Calculated properties

clean W(110), surface W atom (bonded to 10 W, and to C and Ru of the adsorbate; 0.1 Å above the adsorbate-free surface's top heavy atom) beside reacted tricarbonyl(1,3-cyclohexadiene)ruthenium (split into C8H8O2Ru (on W) and CO (on W)), at a coverage of 0.88/nm² / r²SCAN+rVV10 (remark: other products may be lower) / W-W bond length (min): 2.74 angstrom / maximum bond distance r_max(W–W): 3.25 angstrom / W–C bond length to the adsorbate: 1.98 angstrom / W–Ru bond length to the adsorbate: 2.81 angstrom